LAK on r²SCAN geometries predicts that an O atom (bonded to 2 Ga and 1 Zn; 2.43 Å from the defect) at an O vacancy with one H 2.2 Å away (charge -1; as H on metal; the missing O was bonded to 2 Ga and 1 Zn; the metals nearest to the vacant site are Ga at 1.4 Å, Ga at 1.6 Å, Zn at 2.4 Å, Ga at 2.7 Å and Zn at 3.1 Å) in amorphous Ga-Zn mixed oxide with a molar Ga-to-Zn ratio of 5:1 (remark: such values missed their lab check; a learned potential made the glass; metals trap two of the electrons) has a ¹⁷O NMR quadrupolar coupling parameter C_Q of 5.59 MHz.
r²SCAN with semicore states gives an O atom (bonded to 3 Ga at 1.87 to 1.88 Å) in amorphous In-Ga mixed oxide with a molar In-to-Ga ratio of 1:5 (defect-free, quenched sample 4) (remark: such values missed their lab check; a learned potential made the glass) a ¹⁷O NMR quadrupolar coupling parameter C_Q of 6.57 MHz.
r²SCAN predicts that an O atom (bonded to 2 In and 1 Zn; 3.24 Å from the defect) at an O vacancy holding one H (charge -1; as H on metal; the missing O was bonded to 3 In; nearest metals In at 2.1 Å, In at 2.6 Å, In at 2.6 Å, Ga at 2.6 Å and Ga at 3.1 Å) in amorphous indium gallium zinc oxide with an atomic ratio of In:Ga:Zn = 2:1:3 (remark: such values missed their lab check; a learned potential made the glass; the structure isn't a minimum in HSE06; it may ionize in a larger cell; metals trap two of the electrons, and in HSE06 such forms are almost never as stable as charge +1) has a ¹⁷O NMR quadrupolar coupling parameter C_Q of 4.22 MHz and an asymmetry parameter of the nuclear quadrupole interaction of 0.58.
LAK on r²SCAN geometries gives an O atom (bonded to 3 In and 1 Ga; 3.39 Å from the defect) at an O vacancy holding one H (charge +1; as H on metal; the missing O was bonded to 1 In and 2 Ga; nearest metals In at 1.6 Å, Ga at 1.9 Å, Ga at 3.2 Å, In at 3.2 Å and Ga at 3.3 Å) in amorphous In-Ga mixed oxide with a molar In-to-Ga ratio of 2:1 (remark: such values missed their lab check; a learned potential made the glass; includes a lasting rearrangement of the glass) a ¹⁷O NMR quadrupolar coupling parameter C_Q of 2.06 MHz.
r²SCAN predicts that an O atom (bonded to 1 Ga and 2 Zn; 3.53 Å from the defect) at an O vacancy (charge +2; the missing O was bonded to 1 In, 1 Ga and 1 Zn; nearest metals Ga at 1.9 Å, Zn at 2.1 Å, In at 3.0 Å, In at 3.1 Å and In at 3.4 Å) in amorphous indium gallium zinc oxide with an atomic ratio of In:Ga:Zn = 1:2:1 (remark: such values missed their lab check; a learned potential made the glass; the structure isn't a minimum in HSE06; includes a lasting rearrangement of the glass) has a ¹⁷O NMR quadrupolar coupling parameter C_Q of 5.41 MHz and an asymmetry parameter of the nuclear quadrupole interaction of 0.57.
r²SCAN gives an O atom (bonded to 4 In; 2.40 Å from the defect) at an O vacancy holding two H (charge 0; as two H on metals; the missing O was bonded to 3 In and 1 Ga; nearest metals In at 2.1 Å, Ga at 2.2 Å, In at 2.3 Å, In at 2.4 Å and In at 3.3 Å) in amorphous In-Ga mixed oxide with a molar In-to-Ga ratio of 3:1 (remark: such values missed their lab check; a learned potential made the glass) a ¹⁷O NMR quadrupolar coupling parameter C_Q of 3.72 MHz and an asymmetry parameter of the nuclear quadrupole interaction of 0.16.
HSE06 on r²SCAN geometries gives an O atom (bonded to 2 Ga and 1 Zn; 2.77 Å from the defect) at interstitial H (charge -1; as a hydroxyl; nearest metals Zn at 2.3 Å, Ga at 2.4 Å, Zn at 2.9 Å, Ga at 2.9 Å and Ga at 3.1 Å) in amorphous Ga-Zn mixed oxide with a molar Ga-to-Zn ratio of 2:1 (remark: such values missed their lab check; a learned potential made the glass; metals trap two of the electrons; includes a lasting rearrangement of the glass) a ¹⁷O NMR quadrupolar coupling parameter C_Q of 5.23 MHz.
r²SCAN predicts that an O atom (bonded to 4 In; 2.81 Å from the defect) at an O vacancy (charge 0; the missing O was bonded to 3 In; nearest metals In at 1.3 Å, In at 1.7 Å, In at 3.4 Å, Zn at 3.5 Å and In at 3.5 Å) in amorphous In-Zn mixed oxide with a molar In-to-Zn ratio of 2:1 (remark: such values missed their lab check; a learned potential made the glass; the structure isn't a minimum in HSE06; it may ionize in a larger cell; includes a lasting rearrangement of the glass) has a ¹⁷O NMR quadrupolar coupling parameter C_Q of 2.91 MHz and an asymmetry parameter of the nuclear quadrupole interaction of 0.40.
HSE06 on r²SCAN geometries gives an O atom (bonded to 2 In and 2 Zn; 2.98 Å from the defect) at an O vacancy (charge +2; the missing O was bonded to 2 In and 2 Zn; nearest metals Zn at 2.2 Å, In at 2.5 Å, Zn at 2.6 Å, In at 2.6 Å and Zn at 3.3 Å) in amorphous In-Zn mixed oxide with a molar In-to-Zn ratio of 1:2 (remark: such values missed their lab check; a learned potential made the glass) a ¹⁷O NMR quadrupolar coupling parameter C_Q of 2.77 MHz.
r²SCAN gives an O atom (bonded to 1 Ga and 2 Zn; 2.78 Å from the defect) at interstitial H (charge -1; as H on metal; nearest metals Zn at 1.7 Å, Zn at 1.7 Å, Ga at 2.9 Å, Zn at 3.2 Å and Zn at 3.2 Å) in amorphous Ga-Zn mixed oxide with a molar Ga-to-Zn ratio of 1:5 (remark: such values missed their lab check; a learned potential made the glass; usually not the lowest form at this charge) a ¹⁷O NMR quadrupolar coupling parameter C_Q of 3.58 MHz and an asymmetry parameter of the nuclear quadrupole interaction of 0.87.
HSE06 on r²SCAN geometries gives an O atom (bonded to 3 In; to 4 In without the defect; 2.97 Å from the defect) at interstitial H (charge -1; as a hydroxyl; nearest metals In at 2.7 Å, In at 2.7 Å, In at 2.9 Å, In at 3.3 Å and In at 3.3 Å) in amorphous In-Zn mixed oxide with a molar In-to-Zn ratio of 5:1 (remark: such values missed their lab check; a learned potential made the glass; metals trap two of the electrons, and in HSE06 such forms are almost never as stable as charge +1; includes a lasting rearrangement of the glass) a ¹⁷O NMR quadrupolar coupling parameter C_Q of 2.44 MHz.
HSE06 on r²SCAN geometries predicts that an O atom (neighbours In at 2.22 Å (which has 5 O), In at 2.24 Å (5 O), Ga at 2.24 Å (5 O), In at 2.30 Å (5 O); 2.42 Å from the defect) at an O vacancy (charge +2; the missing O was bonded to 2 In and 1 Ga; nearest metals In at 1.9 Å, In at 2.3 Å, Ga at 2.6 Å, Ga at 3.1 Å and In at 3.2 Å) in amorphous In-Ga mixed oxide with a molar In-to-Ga ratio of 1:1 (remark: such values missed their lab check; a learned potential made the glass) has a ¹⁷O NMR quadrupolar coupling parameter C_Q of -3.51 MHz and an asymmetry parameter of the nuclear quadrupole interaction of 0.69.
LAK on r²SCAN geometries predicts that an O atom (bonded to 4 In; 3.04 Å from the defect) at an O vacancy (charge 0; the missing O was bonded to 4 In; nearest metals In at 1.8 Å, In at 2.1 Å, In at 2.2 Å, In at 2.8 Å and In at 3.5 Å) in amorphous indium gallium zinc oxide with an atomic ratio of In:Ga:Zn = 4:1:1 (remark: such values missed their lab check; a learned potential made the glass; includes a lasting rearrangement of the glass) has a ¹⁷O NMR quadrupolar coupling parameter C_Q of 1.79 MHz.
HSE06 on r²SCAN geometries predicts that an O atom (bonded to 2 In and 2 Ga; 3.64 Å from the defect) at interstitial H (charge +1; as a hydroxyl; nearest metals Ga at 2.3 Å, Ga at 2.4 Å, In at 2.5 Å, Ga at 3.0 Å and In at 3.0 Å) in amorphous In-Ga mixed oxide with a molar In-to-Ga ratio of 1:2 (remark: such values missed their lab check; a learned potential made the glass) has a ¹⁷O NMR quadrupolar coupling parameter C_Q of -2.07 MHz.
LAK on r²SCAN geometries gives an O atom (bonded to 4 In; 2.76 Å from the defect) at an O vacancy holding two H (charge +2; as one H on metal and a hydroxyl; the missing O was bonded to 3 In and 1 Zn; nearest metals Zn at 1.8 Å, In at 2.2 Å, In at 2.3 Å, In at 2.8 Å and In at 3.0 Å) in amorphous In-Zn mixed oxide with a molar In-to-Zn ratio of 1:1 (remark: such values missed their lab check; a learned potential made the glass) a ¹⁷O NMR quadrupolar coupling parameter C_Q of -1.99 MHz.
HSE06 on r²SCAN geometries gives an O atom (bonded to 2 In, 1 Ga and 1 Zn; 2.84 Å from the defect) at interstitial H (charge +1; as a hydroxyl; nearest metals Ga at 2.4 Å, In at 2.6 Å, Ga at 2.7 Å, Ga at 3.1 Å and Ga at 3.2 Å) in amorphous In-Ga-Zn oxide (In:Ga:Zn = 3:2:1) (remark: such values missed their lab check; a learned potential made the glass; includes a lasting rearrangement of the glass) a ¹⁷O NMR quadrupolar coupling parameter C_Q of -2.63 MHz.
r²SCAN gives an O atom (bonded to 2 In and 1 Ga; 2.51 Å from the defect) at an O vacancy holding two H (charge 0; as two H on metals; the missing O was bonded to 4 In; nearest metals In at 2.1 Å, In at 2.2 Å, In at 2.5 Å, In at 2.5 Å and Ga at 3.6 Å) in amorphous In-Ga-Zn oxide (In:Ga:Zn = 3:1:2) (remark: such values missed their lab check; a learned potential made the glass) a ¹⁷O NMR quadrupolar coupling parameter C_Q of 5.08 MHz and an asymmetry parameter of the nuclear quadrupole interaction of 0.18.
r²SCAN with semicore states predicts that an O atom (bonded to 1 In and 2 Zn at 1.94 to 2.15 Å) in amorphous indium gallium zinc oxide with an atomic ratio of In:Ga:Zn = 5:1:6 (defect-free, quenched sample 7) (remark: such values missed their lab check; a learned potential made the glass) has a ¹⁷O NMR quadrupolar coupling parameter C_Q of -3.34 MHz.
HSE06 on r²SCAN geometries gives an O atom (neighbours Zn at 1.94 Å (which has 4 O), Zn at 2.03 Å (4 O), Zn at 2.03 Å (4 O), Zn at 2.06 Å (3 O); 2.98 Å from the defect) at interstitial H (charge -1; as H on metal; nearest metals Zn at 1.7 Å, Zn at 1.8 Å, Zn at 2.3 Å, Zn at 2.4 Å and Zn at 2.7 Å) in amorphous Ga-Zn mixed oxide with a molar Ga-to-Zn ratio of 1:1 (remark: such values missed their lab check; a learned potential made the glass; usually not the lowest form at this charge; includes a lasting rearrangement of the glass) a ¹⁷O NMR quadrupolar coupling parameter C_Q of -2.87 MHz and an asymmetry parameter of the nuclear quadrupole interaction of 0.64.
r²SCAN with semicore states predicts that an O atom (bonded to 3 Ga at 1.87 to 1.94 Å) in amorphous form of Ga$_2$O$_3$ (defect-free, quenched sample 6) (remark: such values missed their lab check; a learned potential made the glass) has a ¹⁷O NMR quadrupolar coupling parameter C_Q of 6.33 MHz.
r²SCAN predicts that an O atom (bonded to 2 In and 2 Zn; 3.52 Å from the defect) at interstitial H (charge +1; as a hydroxyl; nearest metals Zn at 2.2 Å, Zn at 2.5 Å, In at 2.7 Å, In at 2.8 Å and Zn at 2.8 Å) in amorphous In-Zn mixed oxide with a molar In-to-Zn ratio of 1:3 (remark: such values missed their lab check; a learned potential made the glass) has a ¹⁷O NMR quadrupolar coupling parameter C_Q of -3.94 MHz and an asymmetry parameter of the nuclear quadrupole interaction of 0.53.
r²SCAN gives an O atom (bonded to 3 In; 3.01 Å from the defect) at interstitial H (charge -1; as a hydroxyl; nearest metals In at 2.7 Å, In at 2.8 Å, In at 2.8 Å, In at 3.0 Å and In at 3.0 Å) in amorphous indium gallium zinc oxide with an atomic ratio of In:Ga:Zn = 10:1:1 (remark: such values missed their lab check; a learned potential made the glass; metals trap two of the electrons, and in HSE06 such forms are almost never as stable as charge +1; includes a lasting rearrangement of the glass) a ¹⁷O NMR quadrupolar coupling parameter C_Q of 4.82 MHz and an asymmetry parameter of the nuclear quadrupole interaction of 0.08.
HSE06 on r²SCAN geometries predicts that an O atom (bonded to 2 In and 1 Ga; 1.76 Å from the defect) at interstitial H (charge -1; as a hydroxyl; nearest metals Zn at 2.6 Å, In at 2.9 Å, In at 2.9 Å, Ga at 3.0 Å and In at 3.1 Å) in amorphous indium gallium zinc oxide with an atomic ratio of In:Ga:Zn = 3:1:1 (remark: such values missed their lab check; a learned potential made the glass; it may ionize in a larger cell; metals trap two of the electrons, and in HSE06 such forms are almost never as stable as charge +1) has a ¹⁷O NMR quadrupolar coupling parameter C_Q of 3.52 MHz.
LAK on r²SCAN geometries gives an O atom (bonded to 1 In, 1 Ga and 1 Zn; 3.60 Å from the defect) at an O vacancy holding two H (charge 0; as two H on metals; the missing O was bonded to 1 Ga and 3 Zn; nearest metals Zn at 1.7 Å, Zn at 2.0 Å, Ga at 2.3 Å, Zn at 2.9 Å and Ga at 3.2 Å) in amorphous indium gallium zinc oxide with an atomic ratio of In:Ga:Zn = 1:3:2 (remark: such values missed their lab check; a learned potential made the glass) a ¹⁷O NMR quadrupolar coupling parameter C_Q of 5.32 MHz.